Computed values

Task: estimate the PET-OMat-S+D3(BJ) (machine-learned potential) result for Te2P2S (space group R-3m) (remark: without LO-TO splitting).
Answer: maximum zone-center phonon frequency (no LO-TO splitting) 351 1/cm

Q: What does DFT-PBEsol give for La4Ru4Si3Ge (space group I4mm) (at 1.5 gigapascals) (remark: without LO-TO splitting)?
A: The maximum zone-center phonon frequency (no LO-TO splitting) is 361 1/cm.

Task: estimate the PET-MAD-S 1.6 (machine-learned potential) result for ScGa4N5 (space group I4/m) (remark: without LO-TO splitting).
Answer: maximum zone-center phonon frequency (no LO-TO splitting) 663 1/cm

Task: estimate the PET-OMAD-S+D3(BJ) (machine-learned potential) result for ZnPSeS2 (space group C2/m) (remark: without LO-TO splitting).
Answer: maximum zone-center phonon frequency (no LO-TO splitting) 560 1/cm